Relaxed structures from a DFT study of N on Se's site next to Re on W's site in WSe2 (P63/mmc); 2H polytype, at the measured lattice

They can include metastable forms, forms that only their symmetry keeps from distorting, and reference structures, such as a clean host or a free molecule. Many lattices were held, and may come from another functional. Learned potentials proposed many of the starting structures, and made any amorphous part.

A supercell with the defect (1 N, 1 Re, 79 Se and 39 W atoms), relaxed in r2SCAN:
120
Lattice="6.564 -11.3692 0 3.282 0 12.96 -11.487 -8.5269 0" pbc="T T T"
Se -3.281 -18.946 1.581
Se -4.923 -16.108 1.576
Se -1.641 -16.109 1.574
Se -6.565 -13.263 1.575
Se -3.284 -13.264 1.572
Se 0.001 -13.265 1.571
Se 3.283 -13.263 1.575
Se -8.203 -10.424 1.577
Se -4.923 -10.423 1.569
Se -1.643 -10.422 1.57
Se 1.64 -10.422 1.573
Se 4.924 -10.423 1.576
Se -6.566 -7.578 1.57
Se -3.282 -7.58 1.572
Se -0.001 -7.578 1.573
Se 3.281 -7.58 1.574
Se -4.923 -4.738 1.572
Se -1.64 -4.737 1.576
Se 1.64 -4.737 1.577
Se -0.003 -1.899 1.584
W -4.922 -18.001 3.248
W -1.636 -18.002 3.247
W -6.565 -15.158 3.243
W -3.283 -15.158 3.243
W 0 -15.159 3.241
W -8.203 -12.315 3.247
W -4.922 -12.314 3.243
W -1.641 -12.316 3.24
W 1.641 -12.317 3.241
W 4.923 -12.316 3.249
W -9.843 -9.475 3.245
W -6.563 -9.472 3.238
W -3.285 -9.475 3.24
W -0.003 -9.475 3.24
W 3.282 -9.475 3.243
W -4.924 -6.633 3.241
W -1.642 -6.633 3.243
W 1.641 -6.632 3.244
W -3.284 -3.791 3.243
W 0 -3.793 3.249
Se -3.278 -18.949 4.916
Se -4.924 -16.104 4.913
Se -1.64 -16.105 4.912
Se -6.562 -13.261 4.914
Se -3.281 -13.261 4.91
Se 0 -13.263 4.909
Se 3.28 -13.265 4.913
Se -8.197 -10.417 4.914
Se -4.927 -10.417 4.913
Se -1.644 -10.421 4.909
Se 1.638 -10.422 4.91
Se 4.923 -10.42 4.915
Se -6.561 -7.585 4.914
Se -3.284 -7.581 4.91
Se -0.001 -7.581 4.911
Se 3.281 -7.578 4.912
Se -4.925 -4.739 4.91
Se -1.644 -4.74 4.914
Se 1.644 -4.737 4.915
Se 0.003 -1.893 4.916
Se -3.277 -15.158 8.033
Se 0.002 -15.167 8.031
Se 3.279 -15.177 8.034
Se -1.643 -12.313 8.032
Se 1.651 -12.319 8.032
Se 4.952 -12.32 8.036
Se -0.014 -9.469 8.034
Se 3.289 -9.47 8.037
Se 6.584 -9.479 8.04
Se -1.658 -6.642 8.038
Se 1.652 -6.611 8.038
Se 4.93 -6.615 8.041
Se 0.015 -3.785 8.039
Se -1.596 -18.059 8.059
Se -4.948 -12.251 8.057
Se -3.366 -9.488 8.06
Se -4.977 -6.7 8.06
Se 3.326 -3.697 8.081
Se 1.747 -0.962 8.08
N -6.565 -9.478 8.743
W -1.63 -16.107 9.704
W 1.629 -16.115 9.703
W -3.276 -13.257 9.704
W 0.004 -13.266 9.699
W 3.296 -13.272 9.698
W -1.652 -10.429 9.703
W 1.639 -10.418 9.699
W 4.935 -10.422 9.703
W 8.218 -10.425 9.72
W -3.294 -7.588 9.716
W -0.002 -7.57 9.701
W 3.29 -7.571 9.705
W 6.571 -7.577 9.705
W -1.639 -4.743 9.703
W 1.654 -4.718 9.71
W 4.93 -4.728 9.721
W 0.026 -1.898 9.71
W -5.056 -10.354 9.756
W -6.57 -7.732 9.757
Re 3.406 -1.826 9.78
Se -1.624 -18.003 11.38
Se -3.273 -15.156 11.372
Se 0.004 -15.156 11.371
Se 3.279 -15.168 11.367
Se -4.913 -12.302 11.38
Se -1.633 -12.318 11.371
Se 1.651 -12.318 11.363
Se 4.936 -12.32 11.37
Se -3.298 -9.488 11.379
Se -0.007 -9.471 11.366
Se 3.284 -9.473 11.367
Se 6.568 -9.473 11.379
Se -4.942 -6.643 11.38
Se -1.645 -6.636 11.377
Se 1.648 -6.625 11.372
Se 4.93 -6.631 11.381
Se 0.002 -3.791 11.375
Se 3.288 -3.762 11.377
Se 1.67 -0.959 11.378
Se -6.572 -9.481 11.593
